Calculated properties

The Sn$_{Zr}$ defect (site 1 of 4) in TiZr$_4$HfN$_6$ (P3m1) (substituted fraction x = 1/16) was studied in r²SCAN, where its substitution energy E$_{sub}$ equals 6.68 eV.